Simulation summary

We ran PBE on RuCoSnAl (space group P4mm) (+2% biaxial strain in the (001) plane) and found that its density of states N(E) averaged over approximately E_F ± 0.2 eV is 0.368 states/eV per atom, its spin polarization near the Fermi level is 3.20 %, its largest on-site spin moment is 0.550 μB, its energy difference ΔE with respect to the unstrained lattice is 10.55 meV/atom and its half-trace of the in-plane stress tensor (compression negative) is 5.734 GPa.

We ran PBE on CuNiSeTe (space group R3m) (at 12 GPa) and found that its density of states N(E) averaged over approximately E_F ± 0.2 eV is 0.568 states/eV per atom and its Fermi-surface average of v_F is 5.882 10⁵ m/s.

When NbV4Mo (space group F-43m) is calculated with RPBE (remark: doubtful), the density of states N(E) averaged over approximately E_F ± 0.2 eV is 0.564 states/eV per atom.

When Ta3NbWMo3 (space group Cmm2) (+1% biaxial strain in the (001) plane) is calculated with PBE, the density of states N(E) averaged over approximately E_F ± 0.2 eV is 0.717 states/eV per atom, the energy difference ΔE with respect to the unstrained lattice is 2.957 meV/atom and the half-trace of the in-plane stress tensor (compression negative) is 3.121 GPa.

When Ag2Ga2SSe3 (space group P3m1) (on the lattice of In2Ga2SSe3) is calculated with PBEsol+D3(BJ), the density of states N(E) averaged over approximately E_F ± 0.2 eV is 0.402 states/eV per atom.

When Ga2Al2N3P (space group Pmm2) is calculated with rev-vdW-DF2, the density of states N(E) averaged over approximately E_F ± 0.2 eV is 0.041 states/eV per atom.

We ran r²SCAN on RuPdIrSi6 (space group P3m1) and found that its density of states N(E) averaged over approximately E_F ± 0.2 eV is 0.324 states/eV per atom.

We ran PBEsol on W3Nb2 (space group C2/m) and found that its density of states N(E) averaged over approximately E_F ± 0.2 eV is 0.480 states/eV per atom.